DFT results

gas-phase dissociative ionization e⁻ + GeMe3(OSiMe3) → GeMe3 + OSiMe3⁺ (rearranged) + 2 e⁻
functional: B2GP-PLYP-D3(BJ)//ωB97X-D3(BJ)
remark: not checked against measurements
thermochemical threshold energy at 0 K: 10.81 eV

electron-induced cleavage of a free TaCl5(NH3) molecule into neutral TaCl5, the NH3⁺ fragment ion and 2 outgoing electrons
functional: PBE0-D3(BJ)//ωB97X-D3(BJ)
remark: not checked against measurements
thermochemical threshold energy at 0 K: 11.21 eV

gas-phase dissociative ionization e⁻ + BCl(OMe) → BCl⁺ + OCH3 + 2 e⁻
functional: r²SCAN-D4//ωB97X-D3(BJ)
remark: not checked against measurements
thermochemical threshold energy at 0 K: 13.87 eV

reaction Os(OH)3(g) + e⁻ → Os(OH)2⁺(g) + OH⁻(g) + e⁻
functional: CCSD(T)//ωB97X-D3(BJ)
remark: not checked against measurements; includes a large, rough spin-orbit shift; a ground state's spin is unsure
thermochemical threshold energy at 0 K: 9.73 eV

gas-phase dissociative electron attachment e⁻ + HfF4(py) → HfF3(py)⁻ (rearranged) + F, py: pyridine
functional: PBE0-D3(BJ)//ωB97X-D3(BJ)
remark: not checked against measurements
thermochemical threshold energy at 0 K: 4.87 eV

gas-phase ion-pair formation e⁻ + IMe → C5H7N2⁺ (SMILES [CH2]n1[c-][n+](C)cc1) + H⁻ + e⁻, parent molecule: 1,3-dimethylimidazol-2-ylidene
functional: PBE0-D3(BJ)//ωB97X-D3(BJ)
remark: not checked against measurements
thermochemical threshold energy at 0 K: 10.21 eV

the gas-phase dissociative ionization e⁻ + PFBr → PF + Br⁺ + 2 e⁻
functional: ωB97M-V//ωB97X-D3(BJ)
remark: not checked against measurements
thermochemical threshold energy at 0 K: 14.57 eV

dissociative electron capture by gaseous SiF(NH2) to give Si(NH2) + F⁻
functional: PBE0-D3(BJ)//ωB97X-D3(BJ)
remark: not checked against measurements
thermochemical threshold energy at 0 K: 2.89 eV

dissociative attachment (e + SeH → Se + H⁻, gas phase)
functional: ωB97M-V//ωB97X-D3(BJ)
remark: not checked against measurements
thermochemical threshold energy at 0 K: 2.43 eV

the gas-phase dissociative electron attachment e⁻ + SrH2 → SrH + H⁻
functional: r²SCAN-D4//ωB97X-D3(BJ)
remark: not checked against measurements
thermochemical threshold energy at 0 K: 1.67 eV

reaction TiCl2(OH)(g) + e⁻ → TiCl2(g) + OH⁻(g)
functional: CCSD(T)//ωB97X-D3(BJ)
remark: not checked against measurements
thermochemical threshold energy at 0 K: 3.33 eV

gas-phase ion-pair formation e⁻ + MoCl3(OMe) → MoCl2(OMe)⁺ + Cl⁻ + e⁻
functional: r²SCAN-D4//ωB97X-D3(BJ)
remark: not checked against measurements
thermochemical threshold energy at 0 K: 7.83 eV

reaction SnCl(NH2)3(g) + e⁻ → SnCl(NH2)2⁺(g) + NH2⁻(g) + e⁻
functional: PBE0-D3(BJ)//ωB97X-D3(BJ)
remark: not checked against measurements
thermochemical threshold energy at 0 K: 9.72 eV

dissociative electron capture by gaseous HfF(OH)2 to give Hf(OH)2 + F⁻
functional: CCSD(T)//ωB97X-D3(BJ)
remark: not checked against measurements
thermochemical threshold energy at 0 K: 3.22 eV

the gas-phase dissociative ionization e⁻ + SiH(vinyl) → Si(vinyl) + H⁺ + 2 e⁻
functional: r²SCAN-D4//ωB97X-D3(BJ)
remark: not checked against measurements
thermochemical threshold energy at 0 K: 16.62 eV

the gas-phase dissociative electron attachment e⁻ + B(OMe)3 → B(OMe)2 + OCH3⁻
functional: PBE0-D3(BJ)//ωB97X-D3(BJ)
remark: not checked against measurements
thermochemical threshold energy at 0 K: 4.11 eV

the gas-phase dissociative electron attachment e⁻ + WFCl2 → WFCl⁻ + Cl
functional: ωB97M-V//ωB97X-D3(BJ)
remark: not checked against measurements; a ground state's spin is unsure
thermochemical threshold energy at 0 K: 2.53 eV

gas-phase ion-pair formation e⁻ + SiH3(SMe) → SiH2(SMe)⁺ + H⁻ + e⁻
functional: ωB97M-V//ωB97X-D3(BJ)
remark: not checked against measurements
thermochemical threshold energy at 0 K: 9.92 eV

process e⁻ + Ru(OH)4 → Ru(OH)3⁻ + OH (DEA, gas phase)
functional: CCSD(T)//ωB97X-D3(BJ)
remark: not checked against measurements; a ground state's spin is unsure
thermochemical threshold energy at 0 K: 1.38 eV

gas-phase ion-pair formation e⁻ + tBu → Me2C=CH2⁺ + H⁻ + e⁻, parent molecule: tert-butyl radical
functional: CCSD(T)//ωB97X-D3(BJ)
remark: not checked against measurements
thermochemical threshold energy at 0 K: 9.94 eV

Au–Br bond scission on electron attachment to gas-phase AuBr giving Au⁻ and neutral Br
functional: B2GP-PLYP-D3(BJ)//ωB97X-D3(BJ)
remark: not checked against measurements; includes a large, rough spin-orbit shift
thermochemical threshold energy at 0 K: 0.41 eV

the gas-phase dissociative ionization e⁻ + LaI3 → LaI2⁺ + I + 2 e⁻
functional: B2GP-PLYP-D3(BJ)//ωB97X-D3(BJ)
remark: not checked against measurements; includes a large, rough spin-orbit shift
thermochemical threshold energy at 0 K: 9.74 eV

the gas-phase dissociative ionization e⁻ + TaCl4(StBu) → TaCl3(StBu)⁺ + Cl + 2 e⁻
functional: r²SCAN-D4//ωB97X-D3(BJ)
remark: not checked against measurements
thermochemical threshold energy at 0 K: 10.13 eV

gas-phase ion-pair formation e⁻ + EtNH2 → NH2CH2CH2⁺ (rearranged) + H⁻ + e⁻, parent molecule: ethylamine
functional: r²SCAN-D4//ωB97X-D3(BJ)
remark: not checked against measurements
thermochemical threshold energy at 0 K: 8.75 eV